crystal; case; functional; remark; result
pseudomorphic Si0.5Ge0.5 on Si(001); "Si atom (bonded to 3 Si at 2.34 to 2.48 Å; 2.0 Å from the defect's centre; 7.7 Å into the Si0.5Ge0.5 from the other interface) at a Ge vacancy (charge 0; 7.8 Å into the Si0.5Ge0.5 from the interface) in a stack"; r2SCAN ΔSCF on HSE06 geometries; "atoms' shifts narrowly missed their lab check; one small model of the interface; the frozen core made Si's shifts 12% too large in test molecules"; Si 2p chemical shift relative to the same atom in the absence of the defect -0.07 eV
Si(001)–Si4O5N2 interface; "Si atom (bonded to 1 H at 1.49 Å, 1 O at 1.63 Å and 2 Si at 2.32 to 2.36 Å; bonded to the added H; 1.1 Å into the Si from the interface) at a regular Si-Si bond with added 2 H (charge 0; 1.0 Å into the Si from the interface) in a stack"; HSE06 ΔSCF; "atoms' shifts narrowly missed their lab check; one small model of the interface; a bond of the stack has broken; the frozen core made Si's shifts 12% too large in test molecules"; Si 2p chemical shift relative to the same atom in the absence of the defect -0.03 eV
Si(001)–Si3N4 interface; "Si atom (bonded to 4 Si at 2.36 to 2.60 Å; 2.2 Å from the defect's centre; 7.9 Å into the Si from the other interface) at a Si vacancy (charge -2; 9.3 Å into the Si from the interface) in a stack"; PBEsol ΔSCF on HSE06 geometries; "atoms' shifts narrowly missed their lab check; one small model of the interface; the frozen core made Si's shifts 12% too large in test molecules"; "Si 2p binding energy shift with respect to the average in the interior of defect-free silicon -0.77 eV; initial-state part of ΔEB(Si 2p) w.r.t. the mean EB of interior sites in the Si with the defect absent -0.60 eV; final-state relaxation part of the Si 2p chemical shift vs. the average line inside defect-free silicon -0.17 eV"
HfO2/SiO2 gate stack on Si0.75Ge0.25(001) biaxially strained to Si; "Si atom (bonded to 3 Si at 2.36 Å and 1 Ge at 2.44 Å; 3.8 Å from the defect's centre; 7.4 Å into the Si0.75Ge0.25 from the Si0.75Ge0.25/SiO2 interface at the channel's upper face) at a Si vacancy (charge -2; 7.3 Å into the Si0.75Ge0.25 from the Si0.75Ge0.25/SiO2 interface at the channel's upper face) in a stack"; HSE06 ΔSCF; "atoms' shifts narrowly missed their lab check; one small model of the interface; the alloy is an ordered stand-in; an unsure alignment; the frozen core made Si's shifts 12% too large in test molecules"; Si 2p binding energy minus its average over interior sites of the Si0.75Ge0.25 without the defect -0.81 eV